DFT results

At the r2SCAN level, rhombohedral AgSn3SbTe5 (R3m) shows a magnetization M of 0.00 μ_B/atom. At the r2SCAN level, cubic IrBe2Al (Fm-3m) shows a magnetization M of 0.00 μ_B/atom. At the PBE level, cubic SrPd (Pm-3m) shows a magnetization M of 0.00 μ_B/atom. According to r2SCAN, Ba(ClO2)2 (Imm2) has a magnetization M of 0.00 μ_B/atom. According to r2SCAN, tetragonal Ba2Zr2O5 (P4/mmm) has a magnetization M of 0.00 μ_B/atom. At the r²SCAN+rVV10 level, tetragonal LuSbTe (P4/nmm) shows a magnetization M of 0.00 μ_B/atom. According to r²SCAN+rVV10, hexagonal NaScI3 (P-6c2) has a magnetization M of 0.00 μ_B/atom. At the HSE06 level, In2GeSiO6 (C2) shows a magnetization M of 0.00 μ_B/atom. At the r²SCAN+rVV10 level, monoclinic GaAlSe3 (Cc) shows a magnetization M of 0.00 μ_B/atom. At the r2SCAN level, orthorhombic BaCd2PbBi (Cmcm) shows a magnetization M of 0.00 μ_B/atom. According to r2SCAN, AcF3 (Pmmn) has a magnetization M of 0.00 μ_B/atom. According to r2SCAN, Ba3WO6 (Fm-3m) has a magnetization M of 0.00 μ_B/atom. At the r2SCAN level, cubic TbHg6Tl (Fm-3m) (remark: 4f moments left out) shows a magnetization M of 0.00 μ_B/atom. According to r2SCAN, IrHg4 (Im-3m) has a magnetization M of 0.00 μ_B/atom. According to r2SCAN, wurtzite zinc telluride has a magnetization M of 0.00 μ_B/atom. According to r2SCAN, orthorhombic HCN (Imm2) has a magnetization M of 0.00 μ_B/atom.